Computed values

At the LAK + Boltzmann transport with a constant mean free path level, B2 CaTl (r²SCAN geometry) (remark: the same calculation in r2SCAN missed its lab check) shows a 295 K ordinary Hall coeff. (low field, − for electrons, + for holes) of 0.492 ×10⁻¹⁰ m³/C.

According to HSE, an O-for-N substitution (O_N) in c-BN (spin-polarized, total moment 1 μB at charge state 0 and 0 μB at charge state -1) (remark: one charge is never the lowest (negative U); such barriers missed their lab check, and real ones can be far lower) has a classical thermal barrier for electron capture from the 1D configuration-coordinate model, starting charge state 0 of 0.33 eV.

According to rev-vdW-DF2, NH(ads) on NiAl(110), mixed Al–Ni termination (slab cell with a surface area of 0.94 nm²) (remark: not checked against measurements) has a mean formation energy per adsorbate at 1.1 per nm², against NH3(g) and H2(g) of -0.32 eV, a mean formation energy per adsorbate at 6.4 per nm², against NH3(g) and H2(g) of -0.42 eV and a mean formation energy per adsorbate at 8.5 per nm², against NH3(g) and H2(g) of -0.44 eV.

At the HSE level, hydrogen interstitial close to the amorphous HfO2/amorphous SiO2 interface (host a-SiO2, depth from interface 2: 0.4 Å, bonded neighbors: 1 O at q = +1, 1 Si at q = -1) (remark: one site in one model; the H stays a proton, with its electrons on the stack's own atoms) shows a total spin magnetisation in charge state 0 of 1 μ_B, a shortest bond length of the H atom, to O, charge state 0 of 0.997 angstrom, a Q(H) from IAO analysis, charge state 0 of 0.39 e and a highest Hirshfeld atomic spin density, on Hf, q = 0 of 0.41 μ_B.

According to B2GP-PLYP-D3(BJ)//ωB97X-D3(BJ), gaseous NCl2Br (name: bromodichloroamine) has an IE_v of 10.10 eV.

At the HSE06 ΔSCF on r²SCAN geometries level, a Zn atom (neighbours O at 1.95, 1.97 and 2.07 Å; H at 1.71 Å; nearest metal Zn at 2.94 Å; 1.71 Å from the defect) at an O vacancy holding two H (charge 0; as two H on metals; the missing O was bonded to 3 In and 1 Zn; nearest metals In at 2.1 Å, Zn at 2.1 Å, In at 2.2 Å, In at 2.6 Å and Zn at 2.9 Å) in amorphous ternary oxide containing indium and zinc in a mole ratio of 1 to 3 (remark: not checked against measurements; a learned potential made the glass) shows a Zn 2p core-level shift (CLS) from the mean Zn binding energy in the pristine film of 0.12 eV.

According to r²SCAN, an O atom (bonded to 2 In, 1 Ga and 1 Zn; 3.49 Å from the defect) at interstitial H (charge +1; as a hydroxyl; nearest metals In at 2.3 Å, Ga at 2.6 Å, In at 2.6 Å, In at 2.7 Å and Ga at 2.9 Å) in amorphous InGaZnO_x (In/Ga/Zn molar ratio 2/2/1) (remark: such values missed their lab check; a learned potential made the glass; the sign means little, as η is near 1) has an electric quadrupole coupling constant C_Q of the O-17 nucleus of 1.85 MHz and an asymmetry parameter η of the electric field gradient tensor of 0.93.

According to transition-state theory on r²SCAN+rVV10 with rev-vdW-DF2's prefactor, a single Mo adatom on bare θ-TaN(0001), ending in Ta (remark: this method missed its lab check on barriers; the program warned about an electronic state; the slab's magnetism may be an artefact) has a per-path rate constant for hopping in the lowest-barrier direction at 25 °C of 1.6e+07 s⁻¹, a per-path rate constant for hopping in the lowest-barrier direction at 100 °C of 1.7e+08 s⁻¹, a per-path rate constant for hopping in the lowest-barrier direction at 250 °C of 2.6e+09 s⁻¹ and a per-path rate constant for hopping in the lowest-barrier direction at 400 °C of 1.2e+10 s⁻¹.

At the PBE0-D3(BJ)//ωB97X-D3(BJ) level, Br atom loss from gaseous HfBr2 to form HfBr (remark: not checked against measurements; includes a large, rough spin-orbit shift) shows a bond dissociation energy at 0 K of 4.63 eV.

At the transition-state theory on HSE06-D3(BJ)//r²SCAN+rVV10 level, the reaction aniline → NHPh* + H* (by N-H scission) on amorphous WO3 with 4.1 OH per nm² (a model of tungsten's native oxide) (1.46 nm² cell, gas at 10 Pa) (remark: r2SCAN+rVV10 missed its lab check on sticking probabilities; one patch of a glass that a learned potential made; the product can fall back, so it assumes a further step that takes 1 s; with estimated vibrations) shows a base-10 logarithm of the per-site net rate in s⁻¹ at 150 °C, assuming no competing reactions of -9.1, a base-10 logarithm of the per-site net rate in s⁻¹ at 250 °C, assuming no competing reactions of -9.9, a base-10 logarithm of the per-site net rate in s⁻¹ at 350 °C, assuming no competing reactions of -10.5 and a base-10 logarithm of the per-site net rate in s⁻¹ at 450 °C, assuming no competing reactions of -10.9.

At the GGA-PBEsol level, ScPdZn (No. 63) (after r2SCAN structural relaxation, unit cell with a < c < b) shows a G/A (ballistic) across (111) of 0.623 ×10¹⁵ S/m².

According to optB88-vdW//rev-vdW-DF2, CH3NH2(ads) → CH3NH(ads) + H(ads) on C54-TiSi2(131) (Si/Ti termination, a < b < c) (remark: the same calculation in rev-vdW-DF2 missed its lab check) has a forward barrier Ea,fwd, referenced to the adsorbed reactant of 1.00 eV and an ETS − E(gas-phase reactant) of -0.66 eV.